First-principles data

the aqueous oxidation of the Ge-Ge bond of GeH2(GeH3)-GeH3 (a cluster model of germanium) by HO2⁻, 2 further explicit waters, etchant at 1 mol/L, one-step oxidation by LC-ωPBE-D3(BJ)/SMD//B3LYP-D4 (remark: this method missed its lab check; the change with temperature is unreliable; ωB97M-V's barriers for Ge and SiGe are far above those from measured etch rates) → log10 k (Eyring, per bond, k in s⁻¹, 80 °C, 1 M etchant) -10.9
aqueous cleavage of the Si-N bond of Si(NHSiH$_3$)$_2$(NH$_2$)-NHSiH$_3$ (a cluster model of silicon nitride) by the HO$_2$⁻ anion with its O-O bond intact, 3 additional explicit water molecules, 1 M etchant, associative mechanism by LC-ωPBE-D3(BJ)/SMD//B3LYP-D4 (remark: this method missed its lab check; the change with temperature is unreliable; ωB97M-V's Si-N barriers are far below those from measured etch rates) → log10 k (Eyring, per bond, k in s⁻¹, 80 °C, 1 M etchant) 2.5
the aqueous oxidation of the Ge-Ge bond of GeH(GeH3)2-GeH3 (a cluster model of germanium) by H2SO5, 3 further explicit waters, etchant at 1 mol/L, its parts already together, one-step oxidation by LC-ωPBE-D3(BJ)/SMD//B3LYP-D4 (remark: this method missed its lab check; the change with temperature is unreliable; B3LYP-D4 and ωB97M-V disagree, so the saddle may be misplaced; ωB97M-V's barriers for Ge and SiGe are far above those from measured etch rates) → log10 of the Eyring rate constant per bond (s⁻¹) at 80 °C and 1 M preassociated etchant -13.0, log10 of the Eyring rate constant per bond (s⁻¹) at 130 °C and 1 M preassociated etchant -10.8
rupture of the silicon–oxygen bond of the low-k organosilicate model compound Si(CH$_3$)$_2$(OH)-OSi(OH)$_3$ by the combined action of HF and H$_3$O⁺ in an aqueous medium, direct reaction with 1 M pre-associated etchant without forming an adduct, 3 extra explicit solvent waters by r2SCAN-D4/SMD//B3LYP-D4 (remark: this method missed its lab check) → log10 of the Eyring rate constant per bond (s⁻¹) at 25 °C and 1 M preassociated etchant 0.3
Si–P bond cleavage of the SiF$_3$–PH$_2$ cluster (P-doped Si model) by HF$_2$⁻ in water, 3 additional explicit water molecules, 1 M etchant, associative mechanism by r2SCAN-D4/SMD//B3LYP-D4 (remark: this method missed its lab check; the change with temperature is unreliable; rough, as its top isn't a saddle) → log10 k (Eyring, per bond, k in s⁻¹, 80 °C, 1 M etchant) 7.0
the aqueous cleavage of the Y-O bond of YCl2(H2O)-OY(OH)2(H2O) (a cluster model of Y2O3) by HF, 3 further explicit waters, etchant at 1 mol/L, a path on which the metal first binds the new group by r2SCAN-D4/SMD//B3LYP-D4 (remark: this method missed its lab check; the change with temperature is unreliable; another path, with a much lower barrier, may be taken instead; the metal has fewer neighbors than in many solids, so may react far more easily than its film; the metal may hold too few waters; ωB97M-V's barriers on metals are below measured ones; forms with a further bridge, which can be much lower, were left out) → log10 k (Eyring, per bond, k in s⁻¹, 80 °C, 1 M etchant) 6.2
the aqueous cleavage of the Sn-O bond of Sn(OH)3-OSi(OH)3 (a cluster model of a silicate of Sn) by F⁻, 3 further explicit waters, etchant at 1 mol/L, a path on which the metal first binds the new group by r2SCAN-D4/SMD//B3LYP-D4 (remark: this method missed its lab check; the change with temperature is unreliable; the metal has fewer neighbors than in many solids, so may react far more easily than its film; the metal may hold too few waters; ωB97M-V's barriers on metals are below measured ones; forms with a further bridge, which can be much lower, were left out) → log10 k (Eyring, per bond, k in s⁻¹, 80 °C, 1 M etchant) 6.3
the aqueous cleavage of the Si-N bond of Si(OH)3-NHSi(CH3)3 (a cluster model of SiCN) by HF with H3O⁺, 3 further explicit waters, etchant at 1 mol/L, its parts already together, associative path by r2SCAN-D4/SMD//B3LYP-D4 (remark: this method missed its lab check; the change with temperature is unreliable; ωB97M-V's Si-N barriers are far below those from measured etch rates) → log10 of the Eyring rate constant per bond (s⁻¹) at 80 °C and 1 M preassociated etchant 8.6
Si–Ge bond oxidation reaction between Si(GeH$_3$)$_2$(OH)-GeH$_3$ (cluster representation of SiGe) and the aqueous H$_2$O$_2$/HF system, 3 additional explicit water molecules, 1 M preassociated etchant, stepwise oxidation by r2SCAN-D4/SMD//B3LYP-D4 (remark: this method missed its lab check; the change with temperature is unreliable; a structure keeps a stray imaginary mode; ωB97M-V's barriers for Ge and SiGe are far above those from measured etch rates) → log10 of the Eyring rate constant per bond (s⁻¹) at 80 °C and 1 M preassociated etchant -0.3
the aqueous cleavage of the Ge-H bond of GeH2(GeH3)-H (a cluster model of germanium) by acid hydrolysis with H3O⁺, 3 further explicit waters, etchant at 1 mol/L, direct path with no adduct by PBE0-D3(BJ)/SMD//B3LYP-D4 (remark: this method missed its lab check; the change with temperature is unreliable; ωB97M-V's barriers for Ge and SiGe are far above those from measured etch rates) → log10 k (Eyring, per bond, k in s⁻¹, 80 °C, 1 M etchant) -9.3, log10 k (Eyring, per bond, k in s⁻¹, 160 °C, 1 M etchant) -6.8
oxidation of the Si-Si bond of SiHF$_2$-SiH$_3$ (Si cluster model) by H$_2$O$_2$(aq) with F⁻(aq), 3 additional explicit water molecules, 1 M preassociated etchant, stepwise oxidation by PBE0-D3(BJ)/SMD//B3LYP-D4 (remark: this method missed its lab check; the change with temperature is unreliable) → log10 of the Eyring rate constant per bond (s⁻¹) at 80 °C and 1 M preassociated etchant 6.0
Si–Sn bond oxidation in SiH$_2$(OH)-SnH$_3$ (SiGeSn cluster model) by aqueous H$_2$O$_2$, 3 additional explicit water molecules, 1 M etchant, stepwise oxidation by DLPNO-CCSD(T)/CBS//B3LYP-D4 plus ωB97M-V/SMD solvation (remark: this method missed its lab check) → log10 k (Eyring, per bond, k in s⁻¹, 25 °C, 1 M etchant) -2.9
aqueous SnF$_3$-OSn(OH)$_3$ + H$_3$PO$_4$ reaction (Sn–O cleavage, SnO$_2$ cluster model), extra explicit waters: 3, etchant: 1 M, path: new group binds to the metal first by LC-ωPBE-D3(BJ)/SMD//B3LYP-D4 (remark: this method missed its lab check; the change with temperature is unreliable; rough, as its top isn't a saddle; the metal has fewer neighbors than in many solids, so may react far more easily than its film; the metal may hold too few waters; ωB97M-V's barriers on metals are below measured ones; forms with a further bridge, which can be much lower, were left out) → log10 k (Eyring, per bond, k in s⁻¹, 80 °C, 1 M etchant) 2.2, log10 k (Eyring, per bond, k in s⁻¹, 160 °C, 1 M etchant) 4.0
the aqueous cleavage of the W-N bond of WO2(OH)-NHWO2OH (a cluster model of the oxidised surface of a nitride of W) by acid hydrolysis with H3O⁺, 3 further explicit waters, etchant at 1 mol/L, hydrolysis by ωB97M-V/C-PCM//B3LYP-D4 (remark: this method missed its lab check; the change with temperature is unreliable; the metal has fewer neighbors than in many solids, so may react far more easily than its film; the metal may hold too few waters; ωB97M-V's barriers on metals are below measured ones; forms with a further bridge, which can be much lower, were left out) → log10 k (Eyring, per bond, k in s⁻¹, 80 °C, 1 M etchant) 4.9, log10 k (Eyring, per bond, k in s⁻¹, 160 °C, 1 M etchant) 6.3
Si–N bond cleavage by F⁻ in the silicon nitride cluster model Si(NH$_2$)$_3$-NH$_2$ in aqueous solution, without additional explicit water molecules, etchant 1 mol L⁻¹, associative route by LC-ωPBE-D3(BJ)/SMD//B3LYP-D4 (remark: this method missed its lab check; the change with temperature is unreliable; with so few waters the barrier may be far off; ωB97M-V's Si-N barriers are far below those from measured etch rates) → log10 k (Eyring, per bond, k in s⁻¹, 80 °C, 1 M etchant) -6.3
the aqueous cleavage of the Si-O bond of Si(OH)3-OHf(OH)3 (a cluster model of a silicate of Hf) by H3PO4, 3 further explicit waters, etchant at 1 mol/L, associative path by r2SCAN-D4/SMD//B3LYP-D4 (remark: this method missed its lab check; the change with temperature is unreliable; the metal has fewer neighbors than in many solids, so may react far more easily than its film; the metal may hold too few waters; forms with a further bridge, which can be much lower, were left out) → log10 k (Eyring, per bond, k in s⁻¹, 80 °C, 1 M etchant) 1.1, log10 k (Eyring, per bond, k in s⁻¹, 160 °C, 1 M etchant) 3.2
the aqueous cleavage of the Al-Sb bond of AlCl2(H2O)-SbH2 (a cluster model of AlSb) by OH⁻, 3 further explicit waters, etchant at 1 mol/L, hydrolysis by r2SCAN-D4/SMD//B3LYP-D4 (remark: this method missed its lab check; the change with temperature is unreliable; the metal has fewer neighbors than in many solids, so may react far more easily than its film; the metal may hold too few waters; ωB97M-V's barriers on metals are below measured ones) → log10 k (Eyring, per bond, k in s⁻¹, 80 °C, 1 M etchant) 9.7
aqueous ZrF$_3$-OZr(OH)$_3$ + HF reaction (Zr–O cleavage, ZrO$_2$ cluster model), extra explicit waters: 3, etchant: 1 M, path: new group binds to the metal first by LC-ωPBE-D3(BJ)/SMD//B3LYP-D4 (remark: this method missed its lab check; the metal has fewer neighbors than in many solids, so may react far more easily than its film; the metal may hold too few waters; ωB97M-V's barriers on metals are below measured ones; forms with a further bridge, which can be much lower, were left out) → log10 k (Eyring, per bond, k in s⁻¹, 25 °C, 1 M etchant) 2.4
the aqueous cleavage of the Si-H bond of Si(SiH3)2(OH)-H (a cluster model of silicon) by water (helped by NH3), 3 further explicit waters, etchant at 1 mol/L, associative path by ωB97M-V/C-PCM//B3LYP-D4 (remark: this method missed its lab check; the change with temperature is unreliable; rough, as its top isn't a saddle) → log10 k (Eyring, per bond, k in s⁻¹, 80 °C, 1 M etchant) -0.5
the aqueous cleavage of the Si-Si bond of Si(SiH3)F2-SiH3 (a cluster model of silicon) by HF2⁻, no further explicit waters, etchant at 1 mol/L, associative path by DLPNO-CCSD(T)/CBS//B3LYP-D4 plus ωB97M-V/SMD solvation (remark: this method missed its lab check; the change with temperature is unreliable; with so few waters the barrier may be far off) → log10 k (Eyring, per bond, k in s⁻¹, 80 °C, 1 M etchant) 3.6
aqueous-phase hydrolysis of the B–N linkage in the cluster B(NH$_2$)$_2$-NHB(NH$_2$)$_2$ modelling boron nitride, pure water, 3 explicit water molecules added, via the associative pathway by ωB97M-V/C-PCM//B3LYP-D4 (remark: this method missed its lab check; the change with temperature is unreliable) → log10 of the pseudo-first-order Eyring rate constant per bond in s⁻¹ at 80 °C in pure water -4.5, log10 of the pseudo-first-order Eyring rate constant per bond in s⁻¹ at 160 °C in pure water -3.0
the aqueous cleavage of the Si-Si bond of Si(OH)3-Si(SiH3)3 (a cluster model of silicon) by OH⁻, 3 further explicit waters, etchant at 1 mol/L, associative path by LC-ωPBE-D3(BJ)/SMD//B3LYP-D4 (remark: this method missed its lab check; the change with temperature is unreliable) → log10 k (Eyring, per bond, k in s⁻¹, 80 °C, 1 M etchant) 4.5
the aqueous cleavage of the Ge-Si bond of Ge(OH)3-SiH3 (a cluster model of SiGe) by HF2⁻ with NH4⁺, 3 further explicit waters, etchant at 1 mol/L, its parts already together, associative path by LC-ωPBE-D3(BJ)/SMD//B3LYP-D4 (remark: this method missed its lab check; the change with temperature is unreliable; ωB97M-V's barriers for Ge and SiGe are far above those from measured etch rates) → log10 of the Eyring rate constant per bond (s⁻¹) at 80 °C and 1 M preassociated etchant -14.8
Si–Ge bond oxidation in SiF$_3$-Ge(GeH$_3$)$_3$ (SiGe cluster model) by aqueous H$_2$O$_2$, 3 additional explicit water molecules, 1 M etchant, stepwise oxidation by ωB97M-V/C-PCM//B3LYP-D4 (remark: this method missed its lab check; the change with temperature is unreliable; ωB97M-V's barriers for Ge and SiGe are far above those from measured etch rates) → log10 k (Eyring, per bond, k in s⁻¹, 80 °C, 1 M etchant) 0.3
the aqueous cleavage of the Si-N bond of Si(NHSiH3)2(NH2)-NHSiH3 (a cluster model of silicon nitride) by H2PO4⁻, 3 further explicit waters, etchant at 1 mol/L, associative path by r2SCAN-D4/SMD//B3LYP-D4 (remark: this method missed its lab check; the change with temperature is unreliable; ωB97M-V's Si-N barriers are far below those from measured etch rates) → log10 k (Eyring, per bond, k in s⁻¹, 80 °C, 1 M etchant) 6.3, log10 k (Eyring, per bond, k in s⁻¹, 160 °C, 1 M etchant) 5.5
Zr–N bond scission in ZrF$_3$-NHZr(OH)$_3$ (oxidized Zr nitride surface cluster) by aqueous HF in the presence of H$_3$O⁺, 1 M pre-complexed etchant, +3 explicit H2O, new metal-ligand bond forms first by LC-ωPBE-D3(BJ)/SMD//B3LYP-D4 (remark: this method missed its lab check; the change with temperature is unreliable; the metal has fewer neighbors than in many solids, so may react far more easily than its film; the metal may hold too few waters; ωB97M-V's barriers on metals are below measured ones; forms with a further bridge, which can be much lower, were left out) → log10 of the Eyring rate constant per bond (s⁻¹) at 80 °C and 1 M preassociated etchant 5.0
H$_2$O$_2$-mediated Ta–O bond scission in the Ta$_2$O$_5$ model cluster TaO(OH)$_2$-OTaO(OH)$_2$ in water without cleavage of the etchant's O–O bond, extra explicit waters: 3, etchant: 1 M, path: new group binds to the metal first by r2SCAN-D4/SMD//B3LYP-D4 (remark: this method missed its lab check; the change with temperature is unreliable; the metal has fewer neighbors than in many solids, so may react far more easily than its film; the metal may hold too few waters; ωB97M-V's barriers on metals are below measured ones; forms with a further bridge, which can be much lower, were left out) → log10 k (Eyring, per bond, k in s⁻¹, 80 °C, 1 M etchant) 2.4
Sc-N bond breaking by HF(aq) plus H$_3$O⁺(aq) in ScN modeled as a Sc(OH)$_2$(H$_2$O)-NHSc(OH)$_2$(H$_2$O) cluster, 1 M pre-complexed etchant, +3 explicit H2O, new metal-ligand bond forms first by PBE0-D3(BJ)/SMD//B3LYP-D4 (remark: this method missed its lab check; the change with temperature is unreliable; the metal has fewer neighbors than in many solids, so may react far more easily than its film; the metal may hold too few waters; ωB97M-V's barriers on metals are below measured ones; forms with a further bridge, which can be much lower, were left out) → log10 of the Eyring rate constant per bond (s⁻¹) at 80 °C and 1 M preassociated etchant 6.4
Si–N bond cleavage by aqueous HF$_2$⁻ in the silicon nitride cluster model Si(OH)$_3$-NHSi(NH$_2$)$_3$, 3 additional explicit water molecules, 1 M etchant, associative mechanism by ωB97M-V/C-PCM//B3LYP-D4 (remark: this method missed its lab check; the change with temperature is unreliable; ωB97M-V's Si-N barriers are far below those from measured etch rates) → log10 k (Eyring, per bond, k in s⁻¹, 80 °C, 1 M etchant) 1.5
the aqueous cleavage of the Si-C bond of Si(OH)3-CH3 (a cluster model of a low-k organosilicate) by HF, 4 further explicit waters, etchant at 1 mol/L, associative path by DLPNO-CCSD(T)/CBS//B3LYP-D4 plus ωB97M-V/SMD solvation (remark: this method missed its lab check; the change with temperature is unreliable) → log10 k (Eyring, per bond, k in s⁻¹, 80 °C, 1 M etchant) -14.9
hydrolytic cleavage of the silicon–oxygen bond of the SiO$_2$ model compound Si(OSiH$_3$)(OH)$_2$-OSiH$_3$ by H2O in an aqueous medium, 1 extra explicit H2O, pure water with no added etchant, stepwise via adduct by PBE0-D3(BJ)/SMD//B3LYP-D4 (remark: this method missed its lab check; the change with temperature is unreliable) → log10 of the pseudo-first-order Eyring rate constant per bond in s⁻¹ at 80 °C in pure water -4.7, log10 of the pseudo-first-order Eyring rate constant per bond in s⁻¹ at 160 °C in pure water -3.2
oxidation of the Si–H bond in the silicon cluster model SiH(SiH$_3$)$_2$–H by HO$_2$⁻ in aqueous solution, 4 additional explicit water molecules, 1 M etchant, stepwise oxidation by ωB97M-V/C-PCM//B3LYP-D4 (remark: this method missed its lab check; the change with temperature is unreliable) → log10 k (Eyring, per bond, k in s⁻¹, 80 °C, 1 M etchant) 0.2